reaction P2* → 2 P* on Si-terminated CoSi2(111); harmonic transition-state theory on rev-vdW-DF2 (remark: this method missed its lab check on barriers; the saddle has no imaginary mode on a rigid slab); log10 of the forward rate constant in s⁻¹ (200 °C): 8.7; log10 of the forward rate constant in s⁻¹ (300 °C): 9.4; log10 of the forward rate constant in s⁻¹ (400 °C): 9.9; log10 of the backward rate constant in s⁻¹ (300 °C, per site at unit coverages): 11.9
TaReSi (space group P-62m), r2SCAN structure; r2SCAN with spin–orbit coupling + Boltzmann transport with a constant relaxation time (remark: the same calculation in r2SCAN missed its lab check on Hall coefficients for a constant mean free path; the mean Hall coefficient's sign depends on the scattering that is assumed; may not be converged); ordinary weak-field Hall coefficient at 295 K (negative if electron-like) (field along a): -2.31 ×10⁻¹⁰ m³/C; ordinary weak-field Hall coefficient at 295 K (negative if electron-like) (field along c): 0.808 ×10⁻¹⁰ m³/C; ordinary weak-field Hall coefficient at 295 K (negative if electron-like) (averaged over directions): -1.27 ×10⁻¹⁰ m³/C
reaction Zn(iPr-amd)* → Zn* + iPr-amd* on Co(0001), iPr-amd: N,N'-diisopropylacetamidinate; rev-vdW-DF2; Zn-N distance in the transition state (breaking bond): 2.48 Å; magnitude of the transition state's imaginary frequency (rigid slab): 37 cm-1; net Bader charge on the adsorbate in the transition state: -0.43 e; zero-point correction to the forward barrier: -0.03 eV
Ru (space group P6_3/mmc), Sb_Ru at the unstable stacking fault along the 1/3[-12-10] slip path on (10-10); DFT (r2SCAN) (remark: not checked against measurements); segregation energy (on the site nearest the fault plane, negative if bound): -0.770 eV; segregation energy (on the lowest site near the fault, negative if bound): -0.808 eV
gaseous ReS⁺, quintet, cation of: rhenium monosulfide; ωB97M-V//ωB97X-D3(BJ) (remark: the triplet is spin-contaminated, so the true gap may differ much); electronic energy of the triplet relative to the quintet: 0.22 eV
a-In-Ga-O (cation ratio In:Ga = 3:1), Ga atom (bonded to 4 O; 3.46 Å from the defect) at an O vacancy (charge 0; the missing O was bonded to 1 In and 2 Ga; nearest metals Ga at 1.5 Å, In at 1.9 Å, Ga at 2.4 Å, Ga at 2.7 Å and Ga at 3.5 Å); LAK on r2SCAN geometries (remark: such values missed their lab check; a learned potential made the glass); quadrupole coupling C_Q of ⁷¹Ga: -16.7 MHz
a-In–Ga–Zn–O with cation ratio In:Ga:Zn = 2:1:1, Zn atom (bonded to 5 O at 1.98 to 2.20 Å), defect-free, quenched sample 4; HSE06 on r2SCAN geometries (remark: such values missed their lab check; a learned potential made the glass); quadrupole coupling C_Q of ⁶⁷Zn: -20.0 MHz
(100)-(2×1) Si0.5Ge0.5 with one H on each dimer atom, etch step (*Ge)(*Si)SiF2 + HF(g) → (*Si)SiF3 + *GeH (HF breaking the Si-Ge back bond; once the site has reacted with 1 HF), at a site where one Si atom starts bonded to F at 1.60, F at 1.60, Si at 2.35, Ge at 2.38 Å, 1.22 nm² cell; r2SCAN+rVV10 (remark: one random arrangement of the alloy); Si-F distance at the transition state (a bond that the reaction forms): 1.84 Å; Ge-H distance at the transition state (a bond that the reaction forms): 1.82 Å; F-H distance at the transition state (a bond that the reaction breaks): 1.14 Å; Si-Ge distance at the transition state (a bond that the reaction breaks): 2.82 Å; lower bound on the transition state's imaginary frequency: 741 cm-1
Zr–Tc pair (neutral atoms, isolated), lowest electronic state found, spin-unrestricted; scalar-relativistic r2SCAN; expectation value of S² (0.3 Å apart): 0.76; expectation value of S² (0.35 Å apart): 0.76; expectation value of S² (0.4 Å apart): 1.75; expectation value of S² (0.45 Å apart): 1.50; expectation value of S² (0.5 Å apart): 0.76; expectation value of S² (0.6 Å apart): 0.76
amorphous In-Ga-Zn oxide (In:Ga:Zn = 1:1:2), hydroxyl's O at an O vacancy holding two H (charge +2); LAK ΔSCF on r2SCAN geometries (remark: a learned potential made the glass; without the cell's charged background, about 0.2 eV higher per unit of positive charge; some sites include a lasting rearrangement of the glass); core-level O 1s binding-energy shift (relative to its element's mean in the defect-free film, mean over 5 sites): 1.85 eV; core-level O 1s binding-energy shift (relative to its element's mean in the defect-free film, lowest of 5 sites): 1.49 eV; core-level O 1s binding-energy shift (relative to its element's mean in the defect-free film, highest of 5 sites): 2.14 eV
gas-phase dissociation Te(vinyl)2 → Te(vinyl) + C2H3; CCSD(T)//ωB97X-D3(BJ) (remark: not checked against measurements); bond dissociation energy at 0 K: 2.60 eV
methylated amorphous SiO2 (a model of SiOCH), with 2.8 Si-CH3 and 1.4 OH per nm², carrying the product of O-H* + Ru(PhEt)(Et-chd) → O-Ru(PhEt)(Et-chd·H)*, reaction Ru(PhEt)(Et-chd·H)* + H2 → RuH(PhEt)(Et-chd·H)* + H* (with that H on an atom that held the fragment), 1.45 nm² cell; r2SCAN+rVV10 (remark: one patch of a glass that a learned potential made; the slab may have a lower form); H-O distance at the transition state (a bond that the reaction forms): 1.75 Å; Ru-H distance at the transition state (a bond that the reaction forms): 2.21 Å; H-H distance at the transition state (a bond that the reaction breaks): 0.78 Å; lower bound on the transition state's imaginary frequency: 384 cm-1